PET-OMat-S (machine-learned potential) run on 2H-molybdenum diselenide in P63/mmc, neutral missing Mo atom, 24-atom supercell at +3.6% equibiaxial strain parallel to (0001), Mo-rich growth conditions (remark: doubtful: it includes the strain energy of another functional's geometry) finished: E_f = 4.75 eV
PBE run on HfZrCN in R3m, neutral C on the N site, 28-atom cell, μi = μi(pure element) finished: E_f = 1.62 eV
PET-MAD-S 1.6 (machine-learned potential) run on Si4CGe3 in Amm2, neutral interstitial H atom, 32-atom cell, μi = μi(pure element) finished: E_f = -0.73 eV
SCAN run on ZrTiS4 in P21/m, neutral missing S atom (next to 1 Ti and 2 Zr), 24-atom cell, μi = μi(pure element) (remark: doubtful: it includes the strain energy of another functional's geometry) finished: E_f = 2.36 eV
SevenNet-l3i5 (machine-learned potential) run on LuYAl2O6 in Imm2, neutral Lu on the Al site, 40-atom cell, μi = μi(pure element) finished: E_f = 0.70 eV
PBEsol run on LiNiP2O7 in C2, neutral missing O atom (site 4 of 4), 33-atom cell, μi = μi(pure element) finished: E_f = 1.51 eV
PET-OMat-S (machine-learned potential) run on MgBe3O4 in Cm, neutral missing Be atom (site 3 of 3), 32-atom cell, μi = μi(pure element) finished: E_f = 7.50 eV
revPBE run on zinc-blende AlP in F-43m, neutral Al-on-P antisite, 54-atom cell, P-rich (remark: doubtful: it includes the strain energy of another functional's geometry) finished: E_f = 5.54 eV